formula & space group & case & theory & remark & result \\
\hline
pair of neutral Rh and In atoms in vacuum & - & lowest state found, E(AB) − E(A) − E(B) & scalar-relativistic Hartree-Fock & not checked against measurements & potential energy of interaction with the atoms 1.4 Å apart 47.63 eV; potential energy of interaction with the atoms 1.5 Å apart 31.43 eV; potential energy of interaction with the atoms 1.6 Å apart 20.76 eV; potential energy of interaction with the atoms 1.8 Å apart 8.726 eV; potential energy of interaction with the atoms 2 Å apart 3.384 eV; potential energy of interaction with the atoms 2.2 Å apart 1.234 eV \\
the reaction CH2NH2* → CH2* + NH2* on Co(0001) & - & - & optB88-vdW//rev-vdW-DF2 & the same calculation in rev-vdW-DF2 missed its lab check & barrier height from the adsorbed reactant to the transition state 0.93 eV \\
low-density non-crystalline InGaZnO$_{4}$ (mass density 5.24 g/cm³) & - & O atom (of a hydroxyl; neighbours Zn at 1.97 Å (which has 4 O), In at 2.22 Å (5 O), In at 2.46 Å (3 O); H at 0.975 Å; 0.97 Å from the defect) at interstitial H (charge -1; as a hydroxyl; nearest metals Zn at 2.5 Å, In at 2.5 Å, In at 2.6 Å, Zn at 2.6 Å and In at 3.6 Å) & LAK on r²SCAN geometries & such values missed their lab check; a learned potential made the glass; metals trap two of the electrons, and in HSE06 such forms are almost never as stable as charge +1; includes a lasting rearrangement of the glass & C_Q (e²qQ/h) of ¹⁷O -5.38 MHz; EFG asymmetry parameter η 0.69 \\
reaction PhEt* + O* → cyclo[C(CHCH3)CHCHCHCHCH]* + OH* on Ru(10-11) & - & PhEt: ethylbenzene & rev-vdW-DF2 & - & stretched C-H bond length in the TS geometry (bond breaking) 1.48 Å; forming H-O bond distance at the TS 1.28 Å; magnitude of the TS imaginary frequency with the slab atoms held fixed 1455 cm^-1; net Bader charge of the adsorbate at the transition state -1.17 e; zero-point energy correction to the forward activation energy -0.15 eV \\
WC & P$\bar{6}$m2 & unsupported (0001) film with a thickness of 0.71 nm, made, 5-atomic-layer slab with two W-terminated surfaces & PBEsol on rescaled r²SCAN geometries & not checked against measurements & energy per atom relative to the bulk crystal at 0 K (excess atoms referenced to W metal) 0.672 eV per atom; excess energy normalised by nominal surface area (T = 0 K, extra atoms referred to tungsten metal) 3.69 J m-2 \\
clean (111) surface of copper & - & reaction Ru(EtCp)2 → C14H17Ru* + H* (by C-H scission; Ru(EtCp)2 = bis(ethylcyclopentadienyl)ruthenium) at a full inhibitor layer of pyrrole (bound by pyrrole → C4H4N* + ½ H2; 4.0 per nm²), 1.48 nm² surface unit cell, gas-phase pressure of 10 Pa & transition-state theory on optB88-vdW//r²SCAN+rVV10 & not checked against measurements; a product has no bond to the surface, and might desorb; with estimated vibrations & log10 k$_{r}$ (reverse reaction, k$_{r}$ in s⁻¹) at 250 °C 5.5 \\
e + RuBr$_{2}$(CO)$_{2}$ → CO + RuBr$_{2}$(CO)+ + 2e (dissociative ionization, gas phase) & - & - & CCSD(T)//ωB97X-D3(BJ) & not checked against measurements; a ground state's spin is unsure & E$_{th}$ (thermochemical, 0 K) 10.68 eV \\
H(ads) on amorphous SiO$_{2}$, OH coverage 4.1 groups/nm² & - & 0.69/nm² coverage & RPBE-D3//r²SCAN+rVV10 & the same calculation in r2SCAN+rVV10 missed its lab check; one small patch, and a learned potential made the glass; the surface is metastable, as it has a lower form & energy of adsorption, negative when adsorption is favorable -0.06 eV; adsorption energy E$_{ads}$, with ½ E(H$_{2}$) as the adsorbate reference 2.23 eV \\